Simulation summary

transition state for the protolysis reaction WCl₆ + CH₃C(O)OH → W(CH₃C(O)O)Cl₅ + HCl in the gas phase, on the singlet surface | ωB97X-D3(BJ) | magnitude of the imaginary wavenumber: 164 cm⁻¹ | Hirshfeld partial charge summed over the first reactant's atoms: -0.06 e
transition state of the gas-phase abstraction Co(tmeda)Cl2 + O → Co(CH3N(CH2)CH2CH2N(CH3)CH3)Cl2 + OH, doublet path; tmeda: tetramethylethylenediamine | ωB97X-D3(BJ) (remark: spin-contaminated) | magnitude of the imaginary wavenumber: 1826 cm⁻¹ | cobalt–oxygen interatomic distance for the additional bond joining the reactants: 1.79 Å | Mayer bond order for the additional inter-reactant Co-O bond: 0.99 | Hirshfeld partial charge summed over the first reactant's atoms: 0.28 e | net spin population on the first reactant fragment: 1.41
TS of the oxidative addition Pt(CH₃)₂(CO)₂(g) + CH₃CH₂I(g) → Pt(C₂H₅)(CH₃)₂I(CO)₂(g), on the singlet surface | ωB97X-D3(BJ) | magnitude of the imaginary wavenumber: 449 cm⁻¹ | Hirshfeld partial charge summed over the first reactant's atoms: 0.05 e
gas-phase ligand-exchange TS for MoO₂I₂ + BCl₃ → MoO₂ClI + BCl₂I, step 1 of the 2-step path with 2S+1 = 1 | ωB97X-D3(BJ) | magnitude of the imaginary wavenumber: 63 cm⁻¹ | Hirshfeld partial charge summed over the first reactant's atoms: 0.14 e
the transition state of the gas-phase reaction Hf(CH3)2Cp2 + SiCl(OSiH3)3 → Hf(CH3)2CpCl + Si(OSiH3)3(cyclo[CHCHCHCHCH]), singlet path, step 2 of 2; second reactant: a molecular model of a chloride; surface modeled: silica | ωB97X-D3(BJ) | magnitude of the imaginary wavenumber: 72 cm⁻¹ | hydrogen–chlorine interatomic distance for the additional bond joining the reactants: 1.88 Å | Mayer bond order for the additional inter-reactant H-Cl bond: 0.29 | Hirshfeld partial charge summed over the first reactant's atoms: 0.27 e
transition state for conversion of B(CH₃)₃ and PH₃ into CH₃B(CH₃)PH₂ and CH₄ by homogeneous vapor-phase protonolysis, on the singlet surface | ωB97X-D3(BJ) | magnitude of the imaginary wavenumber: 1007 cm⁻¹ | boron–hydrogen interatomic distance for the additional bond joining the reactants: 1.30 Å | Mayer bond order for the additional inter-reactant B-H bond: 0.28 | Hirshfeld partial charge summed over the first reactant's atoms: -0.10 e
TS of the oxidative addition RhCl(PF₃)(g) + CH₃OH(g) → RhH(CH₃O)Cl(PF₃)(g), on the singlet surface | ωB97X-D3(BJ) | magnitude of the imaginary wavenumber: 1136 cm⁻¹ | rhodium–carbon interatomic distance for the additional bond joining the reactants: 2.54 Å | Mayer bond order for the additional inter-reactant Rh-C bond: 0.13 | Hirshfeld partial charge summed over the first reactant's atoms: 0.05 e
the transition state of the gas-phase protolysis Mo(CH2CHCH2)Cp(CO)2 + (CH3)3CNH2 → Mo((CH3)3CNH)Cp(CO)2 + CH3CHCH2, singlet path | ωB97X-D3(BJ) | magnitude of the imaginary wavenumber: 1154 cm⁻¹ | Hirshfeld partial charge summed over the first reactant's atoms: 0.03 e